Formula; Space group; Case; Functional; Remark; Result
pristine tetragonal W2N (001), isostructural with β-Mo2N; -; ordered monolayer of the thiol C18H38S (R-SH → RS* + ½ H2, R = octadecyl), molecular coverage 5.46 nm⁻², 1 per periodic cell; optB88-vdW on rev-vdW-DF2 geometries; "not checked against measurements; the uncoated surface has a lower, rebuilt form"; reaction energy per molecule (from the uncoated surface and the gas, negative if favourable) -4.28 eV
exchange reaction NbI5(g) + Al(CH3)2Cl(g) → NbClI4(g) + Al(CH3)2I(g); -; -; collision-limit rate theory on PW6B95-D3(BJ)//ωB97X-D3(BJ); "not checked against measurements; no saddle was found, and the real rate may be far lower; one step's saddle wasn't found in DFT"; "log10 of an upper bound on the rate constant in cm³ molecule⁻¹ s⁻¹ (100 °C, high-pressure limit) -10.6; log10 of an upper bound on the rate constant in cm³ molecule⁻¹ s⁻¹ (200 °C, high-pressure limit) -10.3; log10 of an upper bound on the rate constant in cm³ molecule⁻¹ s⁻¹ (300 °C, high-pressure limit) -10.1; log10 of an upper bound on the rate constant in cm³ molecule⁻¹ s⁻¹ (400 °C, high-pressure limit) -10.0"
C_Si defect near the SiO2/4H-SiC(11-20) interface after nitridation of the SiO2; -; interface 1, depth 0.9 Å on the 4H-SiC side; DFT (r2SCAN); "one site in one model; shallow levels aren't counted"; stable charge across the gap of 4H-SiC 0.00 e
OH-terminated monoclinic ZrO2(001) (7.5 bridging OH nm⁻²); -; band of the O-H stretch of OH bonded to two Zr (one mode per cell) at the reacting site after the step O-H* + MoO2Cl2 → O-MoO2Cl* + HCl, lateral cell size 1.1 nm²; r²SCAN+rVV10; the product may have lower forms; "mean length of the stretching bonds 0.960 Å; Cartesian force constant between the bond's two atoms (along the bond) 50.5 eV/Å²"
cubic ordered Mg0.75Cd0.25Te; P-43m; Ge atom occupying a Mg lattice site (GeMg), alloy with an ordered atomic arrangement; hybrid DFT (HSE06); -; emission width at 300 K (electron capture at charge +1) 0.33 eV
amorphous indium zinc oxide with an atomic In:Zn ratio of 1:5; -; Zn atom (bonded to 3 O at 1.86 to 1.94 Å), non-defective cell, melt-quench realization 6; LAK on r²SCAN geometries; "such values missed their lab check; a learned potential made the glass"; quadrupole coupling C_Q of ⁶⁷Zn 51.4 MHz
interstitial H near the interface of amorphous Al2O3 on β-Ga2O3(-201); -; 0.2 Å into the β-Ga2O3 from interface 1, bonded to 1 O at charge +1, bonded to 3 Al at charge -1; TASK; "one site in one model; the same calculation in HSE06 missed its lab check"; transition level above valence band of β-Ga2O3 (+1/-1) 3.68 eV
F⁻ attack on a GaF2(H2O)-NHGa(OH)2(H2O) cluster representing GaN with Ga–N bond rupture in aqueous medium; -; microsolvated by 3 extra waters, 1 mol/L etchant, metal binds the entering ligand first; r²SCAN-D4/SMD//B3LYP-D4; "this method missed its lab check; the change with temperature is unreliable; the metal has fewer neighbors than in many solids, so may react far more easily than its film; the metal may hold too few waters; ωB97M-V's barriers on metals are below measured ones; forms with a further bridge, which can be much lower, were left out"; log10 of the Eyring rate per bond in s⁻¹ (80 °C, 1 mol/L of etchant) 4.2
amorphous InGaZnO4; -; "O atom (of a hydroxyl; neighbours Ga at 1.91 Å (which has 4 O), Ga at 2.12 Å (5 O); H at 0.967 Å; 0.97 Å from the defect) at interstitial H (charge -1; as a hydroxyl; nearest metals Ga at 2.6 Å, Ga at 2.7 Å, In at 2.9 Å, Ga at 3.0 Å and Ga at 3.4 Å)"; HSE06 ΔSCF on r²SCAN geometries; "a learned potential made the glass; metals trap two of the electrons, and in HSE06 such forms are almost never as stable as charge +1; includes a lasting rearrangement of the glass; without the cell's charged background, about 0.2 eV higher per unit of positive charge"; core-level O 1s binding-energy shift (relative to its element's mean in the defect-free film) 1.34 eV
H2 adsorbed on Ir(211) precovered with 2.2 hfac per nm²; -; 1.82 nm² cell, hfac: hexafluoroacetylacetonate; rev-vdW-DF2; it may split as it lands; H-H bond length within the adsorbate 0.76 Å
Mg monomer at a close-packed step on W(110); -; -; transition-state theory on r²SCAN+rVV10; "this method missed its lab check on barriers; the slab's magnetism may be an artefact"; "rate per path of hopping on the terrace (25 °C) 1.7e+08 s⁻¹; rate per path of hopping on the terrace (100 °C) 1.2e+09 s⁻¹; rate per path of hopping on the terrace (250 °C) 1.2e+10 s⁻¹; rate per path of hopping on the terrace (400 °C) 4.1e+10 s⁻¹"
bare MgO(100) surface; -; ligand transfer O* + Hacnac → O-H* + acnac* (acnac = 4-iminopent-2-en-2-olate), which hands acnac to a top Mg atom (originally bonded to 5 O), lateral cell area of 1.41 nm²; r²SCAN+rVV10; the ligand ends on another atom; zero-point correction to the reaction energy (from the separated reactants to the product) 0.00 eV
3R-molybdenum disulfide; R3m; Br atom occupying a S lattice site (BrS), site 3a, first coordination shell 3 × Mo, average site–Mo distance 2.40 Å; hybrid DFT (HSE06); "a charge may not be stable; this method missed its lab check"; "transition level above valence band (0/-1) 1.26 eV; transition level below conduction band (0/-1) 0.04 eV"
non-crystalline MgAl2O4; -; one Ar atom, at one cell's bottleneck, in a ring of 4 Al, 1 Mg and 5 O atoms, centred 1.36 Å from the nearest atom of the undisturbed glass, closest contact Ar to O 2.37 Å; r²SCAN+rVV10; "not checked against measurements; a learned potential made the glass; bonds of the glass change; a lower path may be missing"; "barrier to permeation (highest point of the easiest path through the glass, relative to the free gas) 4.88 eV; barrier to diffusion (highest point of the easiest path through the glass, relative to the lowest site) 2.91 eV; zero-point correction to the barrier to permeation 0.04 eV"
AlMe2(OiPr) adsorbed on bare GaN(10-10); -; coverage 1.01 per nm², reacted: split into AlC4H10O (on Ga and N) and CH3 (on Ga), 1 Al-C bond opened; r²SCAN+rVV10; "not checked against measurements; counts from the monomer, though the vapour can be largely dimers; other products may be lower"; reactive adsorption energy from the gas (negative if exothermic) -4.11 eV
initially clean Si(111)-(2×2) adatom–rest-atom surface after adsorption of 2.6 F atoms per nm²; -; removal of one surface atom as SiF2(g), lateral cell area of 1.53 nm²; rev-vdW-DF2//r²SCAN+rVV10; "not checked against measurements; a rebuilt layer, which a real surface needn't reach; an upper bound"; removal energy (at the easiest site found, with any ligands taken from the surface) 3.57 eV
amorphous gallium zinc oxide with an atomic Ga:Zn ratio of 2:1; -; "Ga atom (bonded to 4 O; 3.76 Å from the defect) at an O vacancy (charge +2; the missing O was bonded to 2 Ga and 1 Zn; nearest metals Zn at 1.9 Å, Ga at 1.9 Å, Ga at 3.0 Å, Zn at 3.3 Å and Ga at 3.5 Å)"; LAK on r²SCAN geometries; "such values missed their lab check; a learned potential made the glass"; quadrupole coupling C_Q of ⁷¹Ga -15.6 MHz
H3O⁺-assisted hydrolysis of Si(OH)3–CH3 (a cluster mimicking low-k organosilica) at the Si–C bond in water; -; 4 extra explicit H2O, [etchant] = 1 M, dissociative mechanism; ωB97M-V/C-PCM//B3LYP-D4; "this method missed its lab check; the change with temperature is unreliable; a structure keeps a stray imaginary mode; probably too high, as the hydronium must stay beside the bond"; "log10 of the Eyring rate per bond in s⁻¹ (80 °C, 1 mol/L of etchant) -13.0; log10 of the Eyring rate per bond in s⁻¹ (160 °C, 1 mol/L of etchant) -9.8"
amorphous InGaZnO_x (In/Ga/Zn molar ratio 1/1/4); -; "O atom (bonded to 1 Ga and 2 Zn; 2.65 Å from the defect) at an O vacancy holding one H (charge +1; as H on metal; the missing O was bonded to 2 In and 2 Zn; nearest metals In at 1.9 Å, Zn at 2.0 Å, Zn at 2.2 Å, In at 3.0 Å and Ga at 3.0 Å)"; DFT (r2SCAN); "such values missed their lab check; a learned potential made the glass"; "quadrupole coupling C_Q of ¹⁷O 4.34 MHz; field-gradient asymmetry η 0.05"
reaction of SiHF2N(CH3)2 with HF to form SiF3N(CH3)2 and H2 in the gas phase; -; -; transition-state theory with Eckart tunneling on ωB97M-V//ωB97X-D3(BJ); this method missed its lab check on rates; "log10 of the reaction probability per collision (100 °C, high-pressure limit) -18.9; log10 of the reaction probability per collision (200 °C, high-pressure limit) -16.0; log10 of the reaction probability per collision (300 °C, high-pressure limit) -14.0; log10 of the reaction probability per collision (400 °C, high-pressure limit) -12.5"
rutile tin dioxide; P4_2/mnm; migration of the Pt interstitial, path: the lowest for long-range travel along one line, charge +2; DFT (r2SCAN); not checked against measurements; "migration barrier at a hydrostatic volume change of -1.5% 1.088 eV; migration barrier at a hydrostatic volume change of +1.5% 1.101 eV; migration barrier at -2% biaxial strain in the (001) plane 1.134 eV; migration barrier at +2% biaxial strain in the (001) plane 1.044 eV; migration barrier at -1% strain under uniaxial stress along [100] in the most favourable orientation 1.127 eV; migration barrier at +1% strain under uniaxial stress along [100] in the most favourable orientation 1.120 eV"
amorphous gallium zinc oxide with an atomic Ga:Zn ratio of 1:2; -; O atom (bonded to 2 Ga and 1 Zn at 1.80 to 2.02 Å), non-defective cell, melt-quench realization 4; r²SCAN with semicore states; "such values missed their lab check; a learned potential made the glass"; quadrupole coupling C_Q of ¹⁷O 5.13 MHz
layer of atomic O on the ferromagnetic Ni(111) surface; -; 4.2 O/nm²; RPBE on rescaled rev-vdW-DF2 geometries; the same calculation in rev-vdW-DF2 missed its lab check on pure metals; mean adsorption energy per O atom (O taken from gaseous H2O minus H2, negative if exothermic) 0.34 eV
a shorted capacitor of wurtzite Al0.67Sc0.33N (0001) between Ta-ended TaN(111) electrodes; -; 8 cation planes thick, ordered alloy with zigzag chains of the rarer cation, rock-salt TaN strained to fit the film, abrupt single-domain model, polarized from bottom to top, with one N moved from the film's outermost layer into the electrode at the bottom interface, one per 55 Å², neutral cell, planes counted from the interface that the polarization points away from; r²SCAN+rVV10; "not checked against measurements; the electrode is strained by up to 5.4%; an electrode reconstructed"; "defect-induced band shift relative to the Fermi level in cation plane 7 -0.09 eV; defect-induced band shift relative to the Fermi level in cation plane 8 -0.01 eV"
surface reaction SiH2Cl2* → SiH2Cl* + Cl* on silicon-terminated TaSi2(10-12) precovered with 7.9 CH3O/nm²; -; simulation cell of 1.53 nm² in the surface plane; harmonic transition-state theory on optB88-vdW//rev-vdW-DF2; "the same calculation in rev-vdW-DF2 missed its lab check on clean surfaces' barriers; the layer has a lower arrangement that the search missed; the saddle has no imaginary mode on a rigid slab; the surface itself rearranges; counts from the reactant's rearranged layer; the top may be too high, as its layer is in a higher form than the reactant's; the search may have missed a lower arrangement of the layer; may include a further rebuilding of the surface; a lower path, on which other bonds change too, may exist; the barrier may be too low, as DFT didn't follow the whole path"; log10 of the reaction probability per collision from the gas (300 °C, if the layer doesn't block it) -9.9
m-hafnium oxide; -; S–Sc complex (SO–ScHf), energetically preferred configuration in each charge state; DFT (r2SCAN); not checked against measurements; "lowest principal value of the elastic dipole (positive if it expands the crystal) (charge +3, Fermi level at the valence band top) 2.3 eV; middle principal value of the elastic dipole (positive if it expands the crystal) (charge +3, Fermi level at the valence band top) 8.6 eV; highest principal value of the elastic dipole (positive if it expands the crystal) (charge +3, Fermi level at the valence band top) 19.2 eV"
the gas-phase ligand exchange Ti(CH3)2CpCl + Al(CH3)3 → Ti(CH3)3Cp + Al(CH3)2Cl; -; -; transition-state theory with Eckart tunneling on ωB97M-V//ωB97X-D3(BJ); "not checked against measurements; overstated, as the saddle lies below the reactants"; "log10 of the reaction probability per collision (100 °C, high-pressure limit) -3.3; log10 of the reaction probability per collision (200 °C, high-pressure limit) -3.6; log10 of the reaction probability per collision (300 °C, high-pressure limit) -4.0; log10 of the reaction probability per collision (400 °C, high-pressure limit) -4.3"
Cu (copper); Fm-3m; periodically ordered alloy containing 1 Y_Cu per 16 Cu lattice sites, charge-neutral Cu15Y supercell (Im-3m) under uniaxial tensile stress along [110]; DFT-PBEsol; -; "true tensile stress (at 6.8% tensile strain) 3.09 GPa; true tensile stress (at 7.5% tensile strain) 3.01 GPa; true tensile stress (at 10% tensile strain) 2.10 GPa"
amorphous gallium zinc oxide with an atomic Ga:Zn ratio of 1:1; -; "O atom (of a hydroxyl; neighbours Ga at 1.98 Å (which has 5 O), Zn at 1.98 Å (4 O), Zn at 2.00 Å (4 O); H at 1.019 Å; 1.02 Å from the defect) at interstitial H (charge +1; as a hydroxyl; nearest metals Zn at 2.3 Å, Ga at 2.3 Å, Zn at 2.4 Å, Ga at 2.6 Å and Ga at 2.6 Å)"; r²SCAN with half a core hole; "such values missed their lab check; a learned potential made the glass"; "shift of the onset of the O K-edge absorption (relative to the same atom without the defect) 1.86 eV; shift of the centroid of the O K-edge absorption (relative to the same atom without the defect) 1.49 eV"
gaseous Cu(hfac)2; -; name: bis(hexafluoroacetylacetonato)copper; PBE0-D3(BJ)//ωB97X-D3(BJ); not checked against measurements; "vertical ionization energy 9.58 eV; adiabatic electron affinity 2.80 eV; anion vertical detachment energy 3.91 eV"
amorphous hydrogenated silicon carbonitride (a-SiCN:H) containing 21 at.% hydrogen (Si46N32C26H28 model); -; reaction Si-C + HCl → Si-Cl + H-C of one molecule with one Si-C bond, via the lowest-energy TS located among the bonds studied; r²SCAN on r²SCAN+rVV10 geometries; "barely checked against measurements; the glass is a bond-switching model; this glass's gap and easiest reactions may be those of defects; probably about 0.2 eV too low, to judge by coupled cluster on molecules; the molecule may have easier ways to react"; activation barrier (from the molecule's lowest state beside the bond) 1.02 eV
fluorine incorporated in place of oxygen in an amorphous oxide of In, Ga and Zn in the atomic ratio 3:2:1; -; mean over 3 sites with 2 In + 1 Ga + 1 Zn around the replaced O; hybrid DFT (HSE06); "a learned potential made the glass; not checked against measurements; some of its traps are shallow in r2SCAN, and may ionise in a larger cell"; transition level below conduction band (+1/-1) -0.99 eV